C₁₂H₉BrN₂O₂S in P1̄, #2
functional: r2SCAN+rVV10 shifted to the HSE06 gap
refractive index at 589 nm (at 31° from b): 1.59
refractive index at 589 nm (at 32° from a): 1.97
refractive index at 589 nm (at 25° from c): 2.24

As1 F1 S5 in P1, #1
functional: r2SCAN+rVV10
field gradient Vzz (As): 27.4 ×10²¹ V/m²
field gradient's asymmetry (As): 0.85
quadrupole coupling size (As): 206 MHz
highest NQR line (As): 115 MHz
field gradient Vzz (F): 18.1 ×10²¹ V/m²
field gradient's asymmetry (F): 0.02